When rhombohedral InGe₆Se₈ (R-3, No. 148) is calculated with r2SCAN+rVV10, the DOS at EF is 0.38 per eV per atom.

We ran r²SCAN on orthorhombic Ir₃Zr₅Y₂ (Cmc2₁, No. 36) and found that its DOS at EF is 0.96 per eV per atom.

When trigonal WV₈Nb₃ (P3m1, No. 156) is calculated with r²SCAN, the DOS at EF is 0.61 per eV per atom.

When tetragonal ZrScY₂ (P4mm, No. 99) is calculated with r²SCAN, the DOS at EF is 1.30 per eV per atom.

We ran r²SCAN on orthorhombic PtIr₂Mg₃YLa₂ (Amm2, No. 38) and found that its DOS at EF is 0.51 per eV per atom.

When cubic SnAg₄La (F-43m, No. 216) is calculated with r²SCAN, the DOS at EF is 0.45 per eV per atom.

When trigonal RuPdSrO₆ (P312, No. 149) is calculated with r²SCAN, the DOS at EF is 0.32 per eV per atom.

We ran r²SCAN on orthorhombic Pt₂Mg₃ (Immm, No. 71) and found that its DOS at EF is 0.31 per eV per atom.

We ran r²SCAN on La2PdIn2 (C2/m) and found that its DOS at EF is 0.66 per eV per atom.

When MnOF (Pm) is calculated with r2SCAN+U, the DOS at EF is 0.059 per eV per atom.

We ran r2SCAN+U on monoclinic V₄O₇F₅ (C2, No. 5) and found that its DOS at EF is 0.21 per eV per atom.

When tetragonal Ni₁₅Fe₄Ti (P4/mmm, No. 123) is calculated with r²SCAN, the DOS at EF is 0.59 per eV per atom.